Simulation summary

Q: What does r²SCAN give for a (010)-oriented surface of orthorhombic N4 Sc3 Ti1 in Cmmm?
A: The surface formation energy is 1.41 J/m2.

Task: estimate the r²SCAN+rVV10 result for a (010)-oriented surface of orthorhombic Se4 Sn1 Sr1 Zn1 in Fdd2.
Answer: surface formation energy 0.54 J/m2

Q: What does r²SCAN give for a (111)-oriented surface of monoclinic Ca1 O6 Re1 Sr2 in P21/c?
A: The surface formation energy is 1.08 J/m2.

Q: What does r²SCAN give for a (10-10)-oriented surface of hexagonal Bi1 Sc3 Te2 in P63/mmc?
A: The surface formation energy is 0.72 J/m2.

Q: What does r²SCAN+rVV10 give for a (112)-oriented surface of orthorhombic In4 Pt1 Sr1 in Cmcm?
A: The surface formation energy is 0.92 J/m2.

Task: estimate the r²SCAN result for a (001)-oriented surface of α-bismuth tantalate.
Answer: surface formation energy 0.94 J/m2

Task: estimate the r²SCAN+rVV10 result for a (20-1)-oriented surface of monoclinic La2 Pb1 Te4 in C2/m.
Answer: surface formation energy 0.39 J/m2

Task: estimate the r²SCAN result for a (100)-oriented surface of orthorhombic Ba2 O5 W1 in Pnma.
Answer: surface formation energy 0.59 J/m2

Q: What does r²SCAN give for a (123)-oriented surface of tetragonal Be1 Mg1 P4 Sn2 in I-4 (remark: may be polar)?
A: The surface formation energy is 0.98 J/m2.

Task: estimate the r²SCAN result for a (10-11)-oriented surface of trigonal O6 Sr1 Te1 Ti1 in P312.
Answer: surface formation energy 0.92 J/m2

Q: What does r²SCAN+rVV10 give for a (12-30)-oriented surface of hexagonal In4 Lu3 Ni1 Rh1 in P-6 (no spin)?
A: The surface formation energy is 1.59 J/m2.

Task: estimate the GGA-PBEsol result for a (010)-oriented surface of orthorhombic B1 C1 V2 in Cmcm.
Answer: surface formation energy 2.46 J/m2

Task: estimate the r²SCAN result for a (103)-oriented surface of tetragonal Al2 Be1 S4 in I-4.
Answer: surface formation energy 0.77 J/m2

Task: estimate the r²SCAN result for a (10-1)-oriented surface of monoclinic Sn5 Te6 in C2/m.
Answer: surface formation energy 0.17 J/m2

Q: What does r²SCAN give for a (210)-oriented surface of cubic ordered Mg0.75Zn0.25O in Pm-3m?
A: The surface formation energy is 1.68 J/m2.

Q: What does r²SCAN give for the (001) surface of InAsTe3 in P21/m (remark: perhaps lowered by a distortion)?
A: The surface formation energy is 0.07 J/m2.

Task: estimate the r²SCAN+rVV10 result for a (010)-oriented surface of orthorhombic Er2 In2 Ni1 Sn4 in Cmmm (no spin).
Answer: surface formation energy 0.99 J/m2

Q: What does r²SCAN give for a (100)-oriented surface of cubic In2 N1 Y6 in Fm-3m?
A: The surface formation energy is 1.02 J/m2.

Q: What does r²SCAN give for a (11-20)-oriented surface of trigonal Ag1 La1 Te2 in P3m1?
A: The surface formation energy is 0.46 J/m2.

Task: estimate the r²SCAN result for the (0001) surface of MgGeTeO6 in P312 (remark: may be polar).
Answer: surface formation energy 2.26 J/m2

Task: estimate the r²SCAN result for a (10-3)-oriented surface of monoclinic B1 N3 Ti6 in P21/m.
Answer: surface formation energy 2.33 J/m2

Q: What does r²SCAN+rVV10 give for a (121)-oriented surface of orthorhombic perovskite strontium zirconate in Pnma?
A: The surface formation energy is 1.52 J/m2.

Task: estimate the r²SCAN result for the (021) surface of β-Ga2Se3 in Cc.
Answer: surface formation energy 0.47 J/m2

Q: What does r²SCAN give for the (31-2) surface of Ti3Ta2C4 in C2/m?
A: The surface formation energy is 2.07 J/m2.